BaLaRuO4 (I4mm) by HSE -> magnetization M 0.14 μB/atom
GdMoN3 (Cmcm) by HSE -> magnetization M 1.40 μB/atom
silver iron sulfide AgFeS2 (I-4) by GGA-PBEsol -> magnetization M 0.00 μB/atom
V2CN (P3m1), in the unit cell of Ta2CN by MGGAC -> magnetization M 0.75 μB/atom
Sm6IrO12 (R-3) by r2SCAN0 -> magnetization M 1.63 μB/atom
Eu2Au4ZnGaIn2 (C222) by PBEsol+SOC -> magnetization M 1.37 μB/atom
paramelaconite (Cu4O3) by HSE -> magnetization M 0.29 μB/atom
Mn2FeNi9 intermetallic (P-3m1) by r²SCAN -> magnetization M 1.38 μB/atom